Compound, Symmetry, Case, Method, Remark, "Relaxed ΔW_sep per Sc atom (bulk-to-surface E_seg, negative if embrittling) [eV]", Relative shift of the relaxed separation work from the pure-crystal value [%]
Co, "P6₃/mmc, hexagonal", "cleavage fracture on a (0001) plane decorated with Sc_Co substitutional defects, 4.78 Sc atoms/nm² (1 per 4 primitive surface cells), charge-neutral supercell, cleaved between atomic layers 1.98 Å apart", RPBE on rescaled PBEsol geometries, the same calculation in PBEsol missed its lab check, -1.15, -22.1
Ru, "P6₃/mmc, hexagonal", "cleavage fracture on a (0001) plane decorated with Sc_Ru substitutional defects, 3.95 Sc atoms/nm² (1 per 4 primitive surface cells), charge-neutral supercell, cleaved between atomic layers 2.13 Å apart", r²SCAN+rVV10 on r²SCAN geometries, the same calculation in r2SCAN missed its lab check, -1.26, -12.2